DFT results

NiFe₃B₄ [Cm, monoclinic], +0.5% uniaxial strain along [100] by PBE → magnetic moment 0.21 μ_B/atom
CuH₄CoO₄ [P1̄, triclinic] by LDA → magnetic moment 0.30 μ_B/atom
SbInNi₂O₆ [R3, rhombohedral] by HSE03 → magnetic moment 0.00 μ_B/atom
Ga₃PtSm [I4̄m2, tetragonal] by WC → magnetic moment 1.17 μ_B/atom
FeNa₄O₃ [Cc, monoclinic], spins alternating (001) planes by r2SCAN → magnetic moment 0.00 μ_B/atom
Li3Co2NiO6 [C2/m], +1.6% biaxial strain in the (001) plane by PBEsol → magnetic moment 0.08 μ_B/atom
MnPTe₃, two-dimensional structure, -3% biaxial strain in its plane by LDA → magnetic moment 0.31 μ_B/atom
FeC₂N₂S₂ [C2/m, monoclinic] by HSE06 → magnetic moment 0.57 μ_B/atom
Fe (iron) [Im3̄m, cubic], started as Fmmm by LDA → magnetic moment 2.00 μ_B/atom [experiment: saturation moment per atom = 2.219 μB (0 K)]
Mn₂SiO₄ (manganese orthosilicate) [Fd3̄m, cubic] by AM05 (remark: not the ground state) → magnetic moment 1.39 μ_B/atom
RuCo [P2/m] by LDA → magnetic moment 0.00 μ_B/atom
BaCaRu2O6 [Amm2] by AM05 → magnetic moment 0.35 μ_B/atom
Ga₂Fe₆EuGe₄ [P6/mmm, hexagonal] by PBE+U → magnetic moment 0.24 μ_B/atom
TiKS₂ [R3̄m, rhombohedral] by WC → magnetic moment 0.24 μ_B/atom
Ni₄ScGe₂ [P4₂/mnm, tetragonal] by PBE → magnetic moment 0.00 μ_B/atom
NbRuSr₂O₆ [P4/mcc, tetragonal] by HSE06 → magnetic moment 0.00 μ_B/atom